| Crystal | Case | Theory | Remark | Apparent activation barrier, referenced to the gas-phase reactant [eV] |
|---|---|---|---|---|
| the reaction CH3CH2OH* → CH2CH2OH* + H* on Ru(0001) precovered with 5.9 Cl per nm² | 1.02 nm² cell | optB88-vdW//rev-vdW-DF2 | the same calculation in rev-vdW-DF2 missed its lab check on clean surfaces' barriers; the barrier may be too high, as the path starts above the reactants' lowest state; any barrier to entering the layer is left out | -0.20 |
| the reaction HCOOH* → HCO* + OH* on Ir(111) precovered with 1.2 (EtCp) per nm² | 1.61 nm² cell | r2SCAN+rVV10//rev-vdW-DF2 | the same calculation in rev-vdW-DF2 missed its lab check on clean surfaces' barriers; any barrier to entering the layer is left out | -0.65 |
| Mo(CH2CHCH2)4* → Mo(CH2CHCH2)3(CH2CHCH)* + H* on Mo(110) already carrying 2.9 × 10¹⁴ CH2CHCH2/cm² | surface cell area 1.75 nm² | rev-vdW-DF2 | this method missed its lab check on clean surfaces' barriers; the layer rearranges into a higher form than its reference, and a lower one may exist; the search may have missed a lower arrangement of the layer; a lower path may have been missed; any barrier to entering the layer is left out | -0.31 |